Computed values

crystal; space group; method; result
ScRh2Zn; No. 123; DFT (r2SCAN); ρλ product along the least favorable axis 15.0 ×10⁻¹⁶ Ω m²
ScPt2In7; No. 139; DFT (r2SCAN); "avg. Bader charge (Sc) 1.39 e; avg. Bader charge (Pt) -1.35 e; avg. Bader charge (In) 0.19 e"
Ca2Au3Ga6; No. 189; DFT (r2SCAN); formation enthalpy -0.54 eV atom⁻¹
Bi2TaO5F; No. 29; DFT (r2SCAN); formation enthalpy -2.27 eV atom⁻¹